At the r2SCAN+rVV10 level, a shorted capacitor of polar (Pca21) HfO2 (001) between Zr-ended ZrB2(0001) electrodes (8 cation planes thick, AlB2-type ZrB2 strained to fit the film, abrupt single-domain model, polarization counted from cubic fluorite, at the interface that the polarization points away from) (remark: not checked against measurements) shows a number of contacts per unit area between film O and electrode Zr atoms of 22.9 per nm², a min. contact length (film O to electrode Zr) of 2.20 angstrom, an avg. contact length, film O to electrode Zr of 2.30 angstrom, a number of contacts per unit area between film Hf and electrode Zr atoms of 28.0 per nm², a min. contact length (film Hf to electrode Zr) of 3.12 angstrom and an avg. contact length, film Hf to electrode Zr of 3.61 angstrom.